DFT results

According to HISS, a Si dangling bond (backed by three Si, a centre of the Pb family) near the interface of SiO₂ layer on Si(001) (model no. 2) (located in Si, interface 2 at a distance of 1.3 Å) (remark: one site in one model; shallow levels aren't counted) has an equilibrium charge state at EF = E_VBM of Si of 0.00 e and a thermodynamically stable charge state for EF at the Si CBM of -1 e. According to TASK, H interstitial close to the Si(001)/HfO₂ interface (0.9 Å into the Si from interface 1, the upper (001) face of Si against HfO2, bonded to 1 O at charge +1, bonded to 1 Si at charge -1) (remark: one site in one model; shallow levels aren't counted; its depth differs with its charge) has an equilibrium charge state at EF = E_VBM of Si of 1 e and a thermodynamically stable charge state for EF at the Si CBM of -1 e. According to HISS, near-interface N vacancy in Si₃N₄/Si(001) (located in Si, interface 1 at a distance of 0.1 Å) (remark: one site in one model; shallow levels aren't counted) has an equilibrium charge state at EF = E_VBM of Si of 1 e and a thermodynamically stable charge state for EF at the Si CBM of -1 e. At the HISS level, an N vacancy near the interface of Si4O5N2 on Si(001) (1.0 Å into the amorphous Si4O5N2 from interface 2, at a site bonded to 3 Si) (remark: one site in one model; shallow levels aren't counted; the defect moves or rebonds away from this site) shows an equilibrium charge state at EF = E_VBM of Si of 1 e and a thermodynamically stable charge state for EF at the Si CBM of 0.00 e. According to HISS, a Si dangling bond (backed by two Si and one O) near the interface of Al2O3 on Si(001) (0.6 Å into the Si from interface 2, the lower (001) face of Si against Al2O3) (remark: one site in one model; shallow levels aren't counted) has an equilibrium charge state at EF = E_VBM of Si of 1 e and a thermodynamically stable charge state for EF at the Si CBM of -1 e. At the HISS level, an O vacancy near the interface of HfO₂/SiO₂ on Si(110) (Hf-coordinated site (CN = 3) in a-HfO₂, d = 1.5 Å from interface 2, the first SiO₂/HfO₂ junction) (remark: one site in one model; shallow levels aren't counted; a lower structure may be missing) shows an equilibrium charge state at EF = E_VBM of Si of 2 e and a thermodynamically stable charge state for EF at the Si CBM of 0.00 e. At the TASK level, near-interface O vacancy in Si₂N₂O/Si(001) (layer: amorphous Si₂N₂O, distance from interface 2: 1.8 Å, bonded atoms: 2 Si) (remark: one site in one model; shallow levels aren't counted; a lower state of another sort isn't counted) shows an equilibrium charge state at EF = E_VBM of Si of 1 e and a thermodynamically stable charge state for EF at the Si CBM of 0.00 e. According to DFT-r2SCAN, a Si dangling bond (backed by three Si) near the interface of ZrO2/SiO2 on Si(001) (0.7 Å into the Si from interface 4, the lower (001) face of Si against SiO2) (remark: one site in one model; shallow levels aren't counted) has an equilibrium charge state at EF = E_VBM of Si of 0.00 e and a thermodynamically stable charge state for EF at the Si CBM of -1 e.